DFT results

orthorhombic InMgLi (space group No. 62) by r2SCAN meta-GGA -> photon-energy span of the hyperbolic band 0.00 eV, metric chroma (C*) 2, CIE 1976 lightness (L*) 88, CIELAB a* -1, b* component in CIE L*a*b* color space -2, minimum plasma energy over polarizations 2.65 eV
orthorhombic CdPdMg (space group No. 62) by r2SCAN meta-GGA -> photon-energy span of the hyperbolic band 0.00 eV, metric chroma (C*) 18, CIE 1976 lightness (L*) 87, CIELAB a* -1, b* component in CIE L*a*b* color space 18, minimum plasma energy over polarizations 4.72 eV
tetragonal GaInMg2 (space group No. 123) by r2SCAN meta-GGA -> photon-energy span of the hyperbolic band 0.00 eV, CIE 1976 lightness (L*) 91, minimum plasma energy over polarizations 8.92 eV
Li3In4Ge4 (space group P-43m) by r2SCAN meta-GGA -> photon-energy span of the hyperbolic band 0.00 eV, metric chroma (C*) 5, CIE 1976 lightness (L*) 69, CIELAB a* 1, b* component in CIE L*a*b* color space -5, minimum plasma energy over polarizations 3.81 eV